* InGa2Al2P5 in No. 119, point defect Cu_i^0, 30 atoms per supercell: DFT-r2SCAN displacement d_max of the most displaced host atom 0.063 Å
* Ta2IrGa3 in No. 194, point defect Va_Ga^0, 36 atoms per supercell: DFT-r2SCAN displacement d_max of the most displaced host atom 0.324 Å
* Ca2RhPt3 in No. 166, point defect O_i^0, 24 atoms per supercell: DFT-r2SCAN displacement d_max of the most displaced host atom 0.202 Å
* MnCoNi6 in No. 12, point defect O_i^0, 32 atoms per supercell: DFT-r2SCAN displacement d_max of the most displaced host atom 0.156 Å
* Pb8S5Se3 in No. 25, point defect H_i^0, 32 atoms per supercell: DFT-r2SCAN displacement d_max of the most displaced host atom 0.330 Å
* Zr6Pb2O in No. 128, point defect O_i^0, 36 atoms per supercell: DFT-r2SCAN displacement d_max of the most displaced host atom 0.442 Å
* Y3Fe2Ge7 in No. 10, point defect Va_Ge^0 (site 2 of 4), 24 atoms per supercell: DFT-r2SCAN displacement d_max of the most displaced host atom 0.172 Å
* Ba3CaGa3 in P63/mmc, neutral Ga interstitial, 42-atom cell: DFT-r2SCAN displacement d_max of the most displaced host atom 1.126 Å